{"formula": "PdV₅Nb₃", "sg": "Imm2, orthorhombic", "xc": "WC", "remark": "doubtful: it includes the strain energy of another functional's geometry", "energy of mixing from Nb8Pd and V8Pd in the I4/mmm structure [meV/atom]": 56.34}
{"formula": "PdAuAg", "sg": "C2", "case": "(100) surface, 6.9 Å film", "xc": "PET-MAD-S 1.6 (machine-learned potential)", "surface energy [J/m²]": 1.1}
{"formula": "BiLaNa₂Te₄", "sg": "P2/m, monoclinic", "case": "neutral V_Na (site 2 of 2), 32-atom simulation cell, with respect to the elemental phases", "xc": "DFT (r2SCAN)", "formation energy [eV]": 3.2}
{"formula": "SnNi₂Sb", "sg": "P-6m2, hexagonal", "case": "neutral V_Sb, 32 atoms/cell", "xc": "DFT (r2SCAN)", "density of states within about 0.4 eV of the Fermi level [states/eV per atom]": 0.506}
{"formula": "Y₄SeS₂", "sg": "R-3m, rhombohedral", "case": "(11-20)-oriented surface, d_slab = 9.6 Å", "xc": "DFT (PBEsol)", "density of states within about 0.2 eV of the Fermi level [states/eV per atom]": 0.752}
{"formula": "In₄AgCu₃Te₈", "sg": "Cm, monoclinic", "xc": "DFT (r2SCAN)", "volume [Å³ per atom]": 31}
{"formula": "Pb₄O₂SBr₂", "sg": "C2/m, monoclinic", "case": "(0 1 0)-oriented surface, d_slab = 4.1 Å", "xc": "DFT-LDA", "computed band gap [eV]": 2.2}
{"formula": "WMo3Se8", "sg": "P-6m2", "case": "Cl substituting for Se (site 2 of 4), 12.5% Cl", "xc": "r2SCAN+D3(BJ)", "lattice constant a [Å]": 3.293, "lattice constant c [Å]": 26.08, "mean distance from the doped site to its 3 nearest neighbours [Å]": 2.578, "change in volume per atom [%]": -0.374}
{"formula": "WTaN", "sg": "P31m, trigonal", "case": "neutral V_N (site 2 of 2), 27 atoms/cell", "xc": "DFT (r2SCAN)", "density of states within about 0.4 eV of the Fermi level [states/eV per atom]": 0.495}
{"formula": "AuRu₂Nb₂", "sg": "P4/mbm, tetragonal", "case": "neutral V_Au, 30-atom simulation cell, with respect to the elemental phases", "xc": "PET-OMat-S (machine-learned potential)", "formation energy [eV]": 2.1}
{"formula": "PdPt₄Zr", "sg": "Cmcm, orthorhombic", "xc": "DFT (r2SCAN)", "formation energy [eV per atom]": -0.8}
{"formula": "ZnRu₂La₂", "sg": "C2/m, monoclinic", "case": "neutral Znᵢ, 30 atoms/cell", "xc": "DFT (r2SCAN)", "largest shift of a host atom [Å]": 1.132}
{"formula": "Mn₃Li₂Te₄", "sg": "Cm, monoclinic", "xc": "PET-OMat-S (machine-learned potential)", "formation energy [eV per atom]": -0.4}
{"formula": "BaZn3P3", "sg": "Pm-3n", "xc": "hybrid DFT (HSE06)", "density of states within about 0.4 eV of the Fermi level [states/eV per atom]": 0.151}
{"formula": "Pd₃Te₂", "sg": "R32, rhombohedral", "case": "neutral V_Pd, Pd-rich environment, 35 atoms per supercell", "xc": "DFT (PBEsol)", "formation energy [eV]": 1.1}
{"formula": "AlTa₄Ge", "sg": "I422, tetragonal", "case": "(1 0 0)-oriented surface, d_slab = 12.5 Å", "xc": "r2SCAN+D3(BJ)", "surface energy [J/m²]": 3.3}
{"formula": "Mn₂TiSb", "sg": "Fm-3m, cubic", "case": "(1 1 0)-oriented surface, d_slab = 4.2 Å", "xc": "PBEsol+SOC", "remark": "doubtful", "magnetic moment [μB per atom]": 0.8}
{"formula": "Ti4Nb3", "sg": "I4/mmm", "case": "(110) surface, 11.5 Å film", "xc": "DFT (PBEsol)", "surface energy [J/m²]": 2.1}
{"formula": "RhSbS", "sg": "P2₁3, cubic", "case": "(0 0 1)-oriented surface, d_slab = 9.0 Å", "xc": "DFT (PBEsol)", "remark": "doubtful: the gap is so narrow that the bands may be crossed or inverted", "computed smallest direct gap [eV]": 0.322}
{"formula": "SnHf₄S₇Se₃", "sg": "P3m1, trigonal", "case": "neutral V_Se (site 2 of 3), 45-atom simulation cell, with respect to the elemental phases", "xc": "MACE-MPA-0+D3(BJ) (machine-learned potential)", "formation energy [eV]": 3.0}
{"formula": "AlSc₃Y₂N₆", "sg": "C2, monoclinic", "case": "neutral V_Y (site 1 of 2), 48-atom simulation cell, with respect to the elemental phases", "xc": "mBEEF", "remark": "doubtful: it includes the strain energy of another functional's geometry", "formation energy [eV]": 8.5}
{"formula": "Co4In3Sn4Pb", "sg": "Amm2", "xc": "DFT (r2SCAN)", "density [g/cm³]": 9.456, "mean distance to the nearest neighbour [Å]": 2.676, "lattice constant a [Å]": 5.503, "lattice constant b [Å]": 9.010, "lattice constant c [Å]": 8.940, "mean distance from In to its 4 nearest neighbours [Å]": 2.712}
{"formula": "CuPt₇", "sg": "Fm-3m, cubic", "case": "Re_Cu, 1 out of 4", "xc": "DFT (r2SCAN)", "remark": "doubtful", "density of states within about 0.4 eV of the Fermi level [states/eV per atom]": 1.111}
{"formula": "purple gold (AuAl₂)", "case": "(3 1 1)-oriented surface, d_slab = 16.3 Å", "xc": "DFT (r2SCAN)", "work function [eV]": 4.7}